First-principles data

Calculations on zinc as a solute on the (100) face of Cu (space group Fm-3m, #225) (substitutional Zn on a step-edge Cu site of unreconstructed vicinal (9 -1 1), 11.4 Å wide terraces, one Zn every 7.6 Å along the [011] step direction) with DFT (PBEsol) (remark: converged only to about 0.04 eV) yield a change in the work function from the clean surface's of -0.04 eV.